Q: What does HSE06 hybrid DFT give for Au1 Ga1 Ni2 (space group P4/mmm) (+2.4% biaxial (001) strain at constant perpendicular cell length) (remark: without LO-TO splitting)?
A: The top optical phonon is 214 cm⁻¹.

Q: What does GGA-PBEsol give for Hf1 Nb2 O8 Sr1 (space group P-3m1) (remark: without LO-TO splitting)?
A: The top optical phonon is 941 cm⁻¹.

Q: What does GGA-PBEsol give for Cu1 Hf1 Pd3 Zn1 (space group R3m) (remark: without LO-TO splitting)?
A: The top optical phonon is 361 cm⁻¹.

Q: What does r2SCAN meta-GGA give for Re1 Rh2 (space group Cmcm) ((010) biaxial strain, ε = -2%) (remark: without LO-TO splitting)?
A: The top optical phonon is 286 cm⁻¹.